Computed values

compound	system	method	remark	C11 [GPa]	C22 [GPa]	C33 [GPa]	C23 [GPa]	C13 [GPa]	C12 [GPa]
polar orthorhombic (Pca21) Hf0.5Zr0.5O2 with Sn on 6.25% of the cation sites	(111) film at +2% biaxial strain, one quasi-random Hf15Zr15Sn2O64 cell, single domain, axis 1 the long one and 3 along the polarization as counted from fluorite	r2SCAN meta-GGA	not checked against measurements	198	361	358	103	32	65
orthorhombic Pca2_1 Hf0.5Zr0.5O2:Sr (3.12% of cation sites) with compensating vacancies on 1.56% and additional uncompensated vacancies on 3.12% of the O sites	stress-free, one quasi-random Zr16Hf15SrO61 cell, single domain, axis 1 the long one and 3 along the polarization as counted from fluorite	HSE06 hybrid DFT	not checked against measurements	332	383	375	125	102	131
polar o-HfO2 co-doped on the cation sublattice with Sc (6.25%) and P (6.25%)	stress-free, one quasi-random Hf28Sc2P2O64 cell, single domain, axis 1 the long one and 3 along the polarization as counted from fluorite	DFT-LDA	not checked against measurements	327	342	371	126	118	126
oxygen-deficient, aluminum-doped ZrO2 in the polar Pca21 structure (compensating vacancies on 3.12% of O sites, dopants on 12.5% of cation sites and filling adjacent cation layers one by one along the c axis)	stress-free, Zr28Al4O62 cell, single domain, axis 1 the long one and 3 along the polarization as counted from fluorite	DFT (PBEsol)	not checked against measurements	272	354	355	121	80	113